compound; symmetry; system; method; remark; result
LaAsSe; Pnma; temperature: 300; r2SCAN+rVV10; -; "lattice contribution to the thermal conductivity at 300 K, maximized over direction (Boltzmann equation, r2SCAN functional) 5.78 W m-1 K-1; direction-averaged phonon thermal conductivity of the isotopically pure crystal at 300 K from the Boltzmann transport equation with r2SCAN 4.58 W m-1 K-1; fractional four-phonon contribution to the inverse lifetime of heat-carrying phonons at 300 K from Boltzmann transport theory at the r2SCAN level 6.4 %; Λ50 at 300 K (phonon BTE, r2SCAN) 26.2 nm; κL along a at 300 K (BTE, r2SCAN) 4.63 W m-1 K-1; lattice thermal cond. κ_latt ∥ b (T = 300 K, r2SCAN, Boltzmann eq.) 5.78 W m-1 K-1"
HoBO3; R-3c; -; r2SCAN; -; "lattice contribution to the thermal conductivity at 300 K, maximized over direction (Boltzmann equation, r2SCAN functional) 5.69 W m-1 K-1; ratio of lattice thermal conductivity to coefficient of linear thermal expansion at 300 K (r2SCAN) 2.10 MW/m"
MgAs2O6; P-31m; temperature: 300; r2SCAN; -; "lattice contribution to the thermal conductivity at 300 K, maximized over direction (Boltzmann equation, r2SCAN functional) 24.90 W m-1 K-1; direction-averaged phonon thermal conductivity of the isotopically pure crystal at 300 K from the Boltzmann transport equation with r2SCAN 19.91 W m-1 K-1; fractional four-phonon contribution to the inverse lifetime of heat-carrying phonons at 300 K from Boltzmann transport theory at the r2SCAN level 3.7 %; Λ50 at 300 K (phonon BTE, r2SCAN) 44.6 nm; κL along a at 300 K (BTE, r2SCAN) 24.90 W m-1 K-1; lattice thermal cond. κ_latt ∥ b (T = 300 K, r2SCAN, Boltzmann eq.) 24.90 W m-1 K-1"
wurtzite boron antimonide; -; temperature: 300; r2SCAN; -; "lattice contribution to the thermal conductivity at 300 K, maximized over direction (Boltzmann equation, r2SCAN functional) 331.00 W m-1 K-1; direction-averaged phonon thermal conductivity of the isotopically pure crystal at 300 K from the Boltzmann transport equation with r2SCAN 583.92 W m-1 K-1; fractional four-phonon contribution to the inverse lifetime of heat-carrying phonons at 300 K from Boltzmann transport theory at the r2SCAN level 11.8 %; Λ50 at 300 K (phonon BTE, r2SCAN) 484.2 nm; κL along a at 300 K (BTE, r2SCAN) 331.00 W m-1 K-1; lattice thermal cond. κ_latt ∥ b (T = 300 K, r2SCAN, Boltzmann eq.) 331.00 W m-1 K-1"
KZnAs; P63/mmc; temperature: 300; r2SCAN; -; "lattice contribution to the thermal conductivity at 300 K, maximized over direction (Boltzmann equation, r2SCAN functional) 5.29 W m-1 K-1; direction-averaged phonon thermal conductivity of the isotopically pure crystal at 300 K from the Boltzmann transport equation with r2SCAN 4.09 W m-1 K-1; fractional four-phonon contribution to the inverse lifetime of heat-carrying phonons at 300 K from Boltzmann transport theory at the r2SCAN level 16.5 %; Λ50 at 300 K (phonon BTE, r2SCAN) 25.0 nm; κL along a at 300 K (BTE, r2SCAN) 5.29 W m-1 K-1; lattice thermal cond. κ_latt ∥ b (T = 300 K, r2SCAN, Boltzmann eq.) 5.29 W m-1 K-1"
Ag2HgSiTe4; Pmn2_1; -; r2SCAN; -; lattice contribution to the thermal conductivity at 300 K, maximized over direction (Boltzmann equation, r2SCAN functional) 0.55 W m-1 K-1
Cs3InSb2; Immm; temperature: 300; r2SCAN+rVV10; -; "lattice contribution to the thermal conductivity at 300 K, maximized over direction (Boltzmann equation, r2SCAN functional) 0.35 W m-1 K-1; direction-averaged phonon thermal conductivity of the isotopically pure crystal at 300 K from the Boltzmann transport equation with r2SCAN 0.31 W m-1 K-1; fractional four-phonon contribution to the inverse lifetime of heat-carrying phonons at 300 K from Boltzmann transport theory at the r2SCAN level 13.0 %; Λ50 at 300 K (phonon BTE, r2SCAN) 12.1 nm; κL along a at 300 K (BTE, r2SCAN) 0.30 W m-1 K-1; lattice thermal cond. κ_latt ∥ b (T = 300 K, r2SCAN, Boltzmann eq.) 0.29 W m-1 K-1"
Ba2Ge4Te3Se7; R32; temperature: 300; r2SCAN+rVV10; -; "lattice contribution to the thermal conductivity at 300 K, maximized over direction (Boltzmann equation, r2SCAN functional) 0.24 W m-1 K-1; direction-averaged phonon thermal conductivity of the isotopically pure crystal at 300 K from the Boltzmann transport equation with r2SCAN 0.24 W m-1 K-1; fractional four-phonon contribution to the inverse lifetime of heat-carrying phonons at 300 K from Boltzmann transport theory at the r2SCAN level 22.1 %; Λ50 at 300 K (phonon BTE, r2SCAN) 2.0 nm; κL along a at 300 K (BTE, r2SCAN) 0.24 W m-1 K-1; lattice thermal cond. κ_latt ∥ b (T = 300 K, r2SCAN, Boltzmann eq.) 0.24 W m-1 K-1"
RaBa2SrCe3ThAs8; C2/m; temperature: 300; r2SCAN+rVV10; -; "lattice contribution to the thermal conductivity at 300 K, maximized over direction (Boltzmann equation, r2SCAN functional) 4.83 W m-1 K-1; direction-averaged phonon thermal conductivity of the isotopically pure crystal at 300 K from the Boltzmann transport equation with r2SCAN 4.40 W m-1 K-1; fractional four-phonon contribution to the inverse lifetime of heat-carrying phonons at 300 K from Boltzmann transport theory at the r2SCAN level 6.3 %; Λ50 at 300 K (phonon BTE, r2SCAN) 39.7 nm; κL along a at 300 K (BTE, r2SCAN) 4.37 W m-1 K-1; lattice thermal cond. κ_latt ∥ b (T = 300 K, r2SCAN, Boltzmann eq.) 4.26 W m-1 K-1"
ZrSnO4; Pc; -; r2SCAN; -; lattice contribution to the thermal conductivity at 300 K, maximized over direction (Boltzmann equation, r2SCAN functional) 8.94 W m-1 K-1
BaSr5O6; C2/m; -; r2SCAN; -; lattice contribution to the thermal conductivity at 300 K, maximized over direction (Boltzmann equation, r2SCAN functional) 5.00 W m-1 K-1
actinium(III) oxide (Ac2O3); C2/m; temperature: 300; r2SCAN; -; "lattice contribution to the thermal conductivity at 300 K, maximized over direction (Boltzmann equation, r2SCAN functional) 1.99 W m-1 K-1; direction-averaged phonon thermal conductivity of the isotopically pure crystal at 300 K from the Boltzmann transport equation with r2SCAN 1.62 W m-1 K-1; fractional four-phonon contribution to the inverse lifetime of heat-carrying phonons at 300 K from Boltzmann transport theory at the r2SCAN level 21.1 %; Λ50 at 300 K (phonon BTE, r2SCAN) 6.9 nm; κL along a at 300 K (BTE, r2SCAN) 1.31 W m-1 K-1; lattice thermal cond. κ_latt ∥ b (T = 300 K, r2SCAN, Boltzmann eq.) 1.99 W m-1 K-1"
BaSnGeSbAs; P42; temperature: 300; r2SCAN; -; "lattice contribution to the thermal conductivity at 300 K, maximized over direction (Boltzmann equation, r2SCAN functional) 0.47 W m-1 K-1; direction-averaged phonon thermal conductivity of the isotopically pure crystal at 300 K from the Boltzmann transport equation with r2SCAN 0.46 W m-1 K-1; fractional four-phonon contribution to the inverse lifetime of heat-carrying phonons at 300 K from Boltzmann transport theory at the r2SCAN level 22.1 %; Λ50 at 300 K (phonon BTE, r2SCAN) 15.3 nm; κL along a at 300 K (BTE, r2SCAN) 0.47 W m-1 K-1; lattice thermal cond. κ_latt ∥ b (T = 300 K, r2SCAN, Boltzmann eq.) 0.47 W m-1 K-1"
delafossite copper gallium oxide; R-3m; temperature: 300; r2SCAN; -; "lattice contribution to the thermal conductivity at 300 K, maximized over direction (Boltzmann equation, r2SCAN functional) 42.83 W m-1 K-1; direction-averaged phonon thermal conductivity of the isotopically pure crystal at 300 K from the Boltzmann transport equation with r2SCAN 30.17 W m-1 K-1; fractional four-phonon contribution to the inverse lifetime of heat-carrying phonons at 300 K from Boltzmann transport theory at the r2SCAN level 14.4 %; Λ50 at 300 K (phonon BTE, r2SCAN) 126.1 nm; κL along a at 300 K (BTE, r2SCAN) 23.03 W m-1 K-1; lattice thermal cond. κ_latt ∥ b (T = 300 K, r2SCAN, Boltzmann eq.) 23.03 W m-1 K-1"
B1 magnesium sulphide; -; temperature: 300; r2SCAN; -; "lattice contribution to the thermal conductivity at 300 K, maximized over direction (Boltzmann equation, r2SCAN functional) 17.01 W m-1 K-1; direction-averaged phonon thermal conductivity of the isotopically pure crystal at 300 K from the Boltzmann transport equation with r2SCAN 17.92 W m-1 K-1; fractional four-phonon contribution to the inverse lifetime of heat-carrying phonons at 300 K from Boltzmann transport theory at the r2SCAN level 21.0 %; Λ50 at 300 K (phonon BTE, r2SCAN) 18.0 nm; κL along a at 300 K (BTE, r2SCAN) 17.01 W m-1 K-1; lattice thermal cond. κ_latt ∥ b (T = 300 K, r2SCAN, Boltzmann eq.) 17.01 W m-1 K-1"
KInSiTe4; I222; temperature: 300; r2SCAN; -; "lattice contribution to the thermal conductivity at 300 K, maximized over direction (Boltzmann equation, r2SCAN functional) 1.67 W m-1 K-1; direction-averaged phonon thermal conductivity of the isotopically pure crystal at 300 K from the Boltzmann transport equation with r2SCAN 0.81 W m-1 K-1; fractional four-phonon contribution to the inverse lifetime of heat-carrying phonons at 300 K from Boltzmann transport theory at the r2SCAN level 19.9 %; Λ50 at 300 K (phonon BTE, r2SCAN) 14.2 nm; κL along a at 300 K (BTE, r2SCAN) 0.33 W m-1 K-1; lattice thermal cond. κ_latt ∥ b (T = 300 K, r2SCAN, Boltzmann eq.) 0.39 W m-1 K-1"
K2HgZn2GeTe6; C2/c; temperature: 300; r2SCAN+rVV10; -; "lattice contribution to the thermal conductivity at 300 K, maximized over direction (Boltzmann equation, r2SCAN functional) 0.31 W m-1 K-1; direction-averaged phonon thermal conductivity of the isotopically pure crystal at 300 K from the Boltzmann transport equation with r2SCAN 0.26 W m-1 K-1; fractional four-phonon contribution to the inverse lifetime of heat-carrying phonons at 300 K from Boltzmann transport theory at the r2SCAN level 21.8 %; Λ50 at 300 K (phonon BTE, r2SCAN) 3.9 nm; κL along a at 300 K (BTE, r2SCAN) 0.30 W m-1 K-1; lattice thermal cond. κ_latt ∥ b (T = 300 K, r2SCAN, Boltzmann eq.) 0.27 W m-1 K-1"
FeRuP8; C2; temperature: 300; r2SCAN; -; "lattice contribution to the thermal conductivity at 300 K, maximized over direction (Boltzmann equation, r2SCAN functional) 42.88 W m-1 K-1; direction-averaged phonon thermal conductivity of the isotopically pure crystal at 300 K from the Boltzmann transport equation with r2SCAN 39.68 W m-1 K-1; fractional four-phonon contribution to the inverse lifetime of heat-carrying phonons at 300 K from Boltzmann transport theory at the r2SCAN level 2.7 %; Λ50 at 300 K (phonon BTE, r2SCAN) 114.8 nm; κL along a at 300 K (BTE, r2SCAN) 42.36 W m-1 K-1; lattice thermal cond. κ_latt ∥ b (T = 300 K, r2SCAN, Boltzmann eq.) 37.03 W m-1 K-1"
Mg4CdS5; I-4m2; -; r2SCAN; -; lattice contribution to the thermal conductivity at 300 K, maximized over direction (Boltzmann equation, r2SCAN functional) 15.07 W m-1 K-1
Tl2MgSnSe4; I-42m; temperature: 300; r2SCAN+rVV10; -; "lattice contribution to the thermal conductivity at 300 K, maximized over direction (Boltzmann equation, r2SCAN functional) 0.95 W m-1 K-1; direction-averaged phonon thermal conductivity of the isotopically pure crystal at 300 K from the Boltzmann transport equation with r2SCAN 0.53 W m-1 K-1; fractional four-phonon contribution to the inverse lifetime of heat-carrying phonons at 300 K from Boltzmann transport theory at the r2SCAN level 30.0 %; Λ50 at 300 K (phonon BTE, r2SCAN) 3.7 nm; κL along a at 300 K (BTE, r2SCAN) 0.31 W m-1 K-1; lattice thermal cond. κ_latt ∥ b (T = 300 K, r2SCAN, Boltzmann eq.) 0.31 W m-1 K-1"
kesterite-type CZGS; -; -; r2SCAN; -; lattice contribution to the thermal conductivity at 300 K, maximized over direction (Boltzmann equation, r2SCAN functional) 8.24 W m-1 K-1
Ag5Mn4Ga5CrTe15; Cm; temperature: 300; r2SCAN; without scattering by spins; "lattice contribution to the thermal conductivity at 300 K, maximized over direction (Boltzmann equation, r2SCAN functional) 1.33 W m-1 K-1; direction-averaged phonon thermal conductivity of the isotopically pure crystal at 300 K from the Boltzmann transport equation with r2SCAN 1.19 W m-1 K-1; κL along a at 300 K (BTE, r2SCAN) 1.32 W m-1 K-1; lattice thermal cond. κ_latt ∥ b (T = 300 K, r2SCAN, Boltzmann eq.) 0.93 W m-1 K-1; c-axis phonon thermal conductivity κph at T = 300 K (Boltzmann transport equation, r²SCAN meta-GGA) 1.31 W m-1 K-1"
Li6LaSb3; R-3m; temperature: 300; r2SCAN; -; "lattice contribution to the thermal conductivity at 300 K, maximized over direction (Boltzmann equation, r2SCAN functional) 2.15 W m-1 K-1; direction-averaged phonon thermal conductivity of the isotopically pure crystal at 300 K from the Boltzmann transport equation with r2SCAN 1.97 W m-1 K-1; fractional four-phonon contribution to the inverse lifetime of heat-carrying phonons at 300 K from Boltzmann transport theory at the r2SCAN level 23.0 %; Λ50 at 300 K (phonon BTE, r2SCAN) 21.2 nm; κL along a at 300 K (BTE, r2SCAN) 2.15 W m-1 K-1; lattice thermal cond. κ_latt ∥ b (T = 300 K, r2SCAN, Boltzmann eq.) 2.15 W m-1 K-1"
Ag2InGaTe3Se; P1; temperature: 300; r2SCAN; -; "lattice contribution to the thermal conductivity at 300 K, maximized over direction (Boltzmann equation, r2SCAN functional) 1.21 W m-1 K-1; direction-averaged phonon thermal conductivity of the isotopically pure crystal at 300 K from the Boltzmann transport equation with r2SCAN 1.17 W m-1 K-1; fractional four-phonon contribution to the inverse lifetime of heat-carrying phonons at 300 K from Boltzmann transport theory at the r2SCAN level 24.6 %; Λ50 at 300 K (phonon BTE, r2SCAN) 69.6 nm; κL along a at 300 K (BTE, r2SCAN) 1.16 W m-1 K-1; lattice thermal cond. κ_latt ∥ b (T = 300 K, r2SCAN, Boltzmann eq.) 1.21 W m-1 K-1"
zinc germanium nitride (ZnGeN2); I-42d; temperature: 300; r2SCAN+rVV10; -; "lattice contribution to the thermal conductivity at 300 K, maximized over direction (Boltzmann equation, r2SCAN functional) 73.48 W m-1 K-1; direction-averaged phonon thermal conductivity of the isotopically pure crystal at 300 K from the Boltzmann transport equation with r2SCAN 74.79 W m-1 K-1; fractional four-phonon contribution to the inverse lifetime of heat-carrying phonons at 300 K from Boltzmann transport theory at the r2SCAN level 4.0 %; Λ50 at 300 K (phonon BTE, r2SCAN) 328.2 nm; κL along a at 300 K (BTE, r2SCAN) 65.37 W m-1 K-1; lattice thermal cond. κ_latt ∥ b (T = 300 K, r2SCAN, Boltzmann eq.) 65.37 W m-1 K-1"
Ag4CdSi2Te7; C2; temperature: 300; r2SCAN; -; "lattice contribution to the thermal conductivity at 300 K, maximized over direction (Boltzmann equation, r2SCAN functional) 0.67 W m-1 K-1; direction-averaged phonon thermal conductivity of the isotopically pure crystal at 300 K from the Boltzmann transport equation with r2SCAN 0.64 W m-1 K-1; fractional four-phonon contribution to the inverse lifetime of heat-carrying phonons at 300 K from Boltzmann transport theory at the r2SCAN level 25.5 %; Λ50 at 300 K (phonon BTE, r2SCAN) 59.0 nm; κL along a at 300 K (BTE, r2SCAN) 0.62 W m-1 K-1; lattice thermal cond. κ_latt ∥ b (T = 300 K, r2SCAN, Boltzmann eq.) 0.67 W m-1 K-1"
ThNiSn; F-43m; temperature: 300; r2SCAN; -; "lattice contribution to the thermal conductivity at 300 K, maximized over direction (Boltzmann equation, r2SCAN functional) 6.58 W m-1 K-1; direction-averaged phonon thermal conductivity of the isotopically pure crystal at 300 K from the Boltzmann transport equation with r2SCAN 6.68 W m-1 K-1; fractional four-phonon contribution to the inverse lifetime of heat-carrying phonons at 300 K from Boltzmann transport theory at the r2SCAN level 7.4 %; Λ50 at 300 K (phonon BTE, r2SCAN) 28.9 nm; κL along a at 300 K (BTE, r2SCAN) 6.58 W m-1 K-1; lattice thermal cond. κ_latt ∥ b (T = 300 K, r2SCAN, Boltzmann eq.) 6.58 W m-1 K-1"
Te4S; P3_221; temperature: 300; r2SCAN+rVV10; -; "lattice contribution to the thermal conductivity at 300 K, maximized over direction (Boltzmann equation, r2SCAN functional) 1.71 W m-1 K-1; direction-averaged phonon thermal conductivity of the isotopically pure crystal at 300 K from the Boltzmann transport equation with r2SCAN 1.13 W m-1 K-1; fractional four-phonon contribution to the inverse lifetime of heat-carrying phonons at 300 K from Boltzmann transport theory at the r2SCAN level 7.1 %; Λ50 at 300 K (phonon BTE, r2SCAN) 22.9 nm; κL along a at 300 K (BTE, r2SCAN) 0.83 W m-1 K-1; lattice thermal cond. κ_latt ∥ b (T = 300 K, r2SCAN, Boltzmann eq.) 0.83 W m-1 K-1"
InGaS2; Pnma; temperature: 300; r2SCAN+rVV10; -; "lattice contribution to the thermal conductivity at 300 K, maximized over direction (Boltzmann equation, r2SCAN functional) 12.54 W m-1 K-1; direction-averaged phonon thermal conductivity of the isotopically pure crystal at 300 K from the Boltzmann transport equation with r2SCAN 6.84 W m-1 K-1; fractional four-phonon contribution to the inverse lifetime of heat-carrying phonons at 300 K from Boltzmann transport theory at the r2SCAN level 6.0 %; Λ50 at 300 K (phonon BTE, r2SCAN) 58.2 nm; κL along a at 300 K (BTE, r2SCAN) 2.82 W m-1 K-1; lattice thermal cond. κ_latt ∥ b (T = 300 K, r2SCAN, Boltzmann eq.) 12.54 W m-1 K-1"
Si2TeS3; C2; temperature: 300; r2SCAN+rVV10; -; "lattice contribution to the thermal conductivity at 300 K, maximized over direction (Boltzmann equation, r2SCAN functional) 10.63 W m-1 K-1; direction-averaged phonon thermal conductivity of the isotopically pure crystal at 300 K from the Boltzmann transport equation with r2SCAN 8.42 W m-1 K-1; fractional four-phonon contribution to the inverse lifetime of heat-carrying phonons at 300 K from Boltzmann transport theory at the r2SCAN level 7.8 %; Λ50 at 300 K (phonon BTE, r2SCAN) 59.3 nm; κL along a at 300 K (BTE, r2SCAN) 7.39 W m-1 K-1; lattice thermal cond. κ_latt ∥ b (T = 300 K, r2SCAN, Boltzmann eq.) 6.62 W m-1 K-1"
KBaHgAs; F-43m; temperature: 300; r2SCAN+rVV10; -; "lattice contribution to the thermal conductivity at 300 K, maximized over direction (Boltzmann equation, r2SCAN functional) 0.47 W m-1 K-1; direction-averaged phonon thermal conductivity of the isotopically pure crystal at 300 K from the Boltzmann transport equation with r2SCAN 0.47 W m-1 K-1; fractional four-phonon contribution to the inverse lifetime of heat-carrying phonons at 300 K from Boltzmann transport theory at the r2SCAN level 19.8 %; Λ50 at 300 K (phonon BTE, r2SCAN) 3.1 nm; κL along a at 300 K (BTE, r2SCAN) 0.47 W m-1 K-1; lattice thermal cond. κ_latt ∥ b (T = 300 K, r2SCAN, Boltzmann eq.) 0.47 W m-1 K-1"
La4BiHO3Te; Pmm2; temperature: 300; r2SCAN; -; "lattice contribution to the thermal conductivity at 300 K, maximized over direction (Boltzmann equation, r2SCAN functional) 5.48 W m-1 K-1; direction-averaged phonon thermal conductivity of the isotopically pure crystal at 300 K from the Boltzmann transport equation with r2SCAN 4.08 W m-1 K-1; fractional four-phonon contribution to the inverse lifetime of heat-carrying phonons at 300 K from Boltzmann transport theory at the r2SCAN level 8.0 %; Λ50 at 300 K (phonon BTE, r2SCAN) 19.5 nm; κL along a at 300 K (BTE, r2SCAN) 5.48 W m-1 K-1; lattice thermal cond. κ_latt ∥ b (T = 300 K, r2SCAN, Boltzmann eq.) 5.41 W m-1 K-1"